Calculated properties

[r2SCAN+rVV10] PtV2S6 [C2/m]: number of 5d electrons per platinum atom in filled states = 8.5, occupied Pt 5d band centre relative to EF = -3.84 eV, number of 3d electrons per vanadium atom in filled states = 3.8, occupied V 3d band centre relative to EF = -2.92 eV, number of 3p electrons per sulfur atom in filled states = 4.3, occupied S 3p band centre relative to EF = -3.64 eV
[DFT (r2SCAN)] Mg2Pd3Au3 [Pmmm, #47]: density of states at the Fermi energy = 0.21 per eV per atom
[DFT (r2SCAN)] Y3Co11B4 [P6/mmm, #191]: density ρ = 7.49 g/cm^3
[DFT (r2SCAN)] V2PdPt [P4/mmm, #123]: maximum local spin magnetic moment μ_spin within a sphere = 1.23 μB, average spin splitting in the highest 1 eV of occupied states = 0.075 eV, average spin splitting in the lowest 1 eV of unoccupied states = 0.081 eV, max. current spin polarization P_max = 9 %, E(best non-AM order) − E(best AM order) = 11 meV per magnetic atom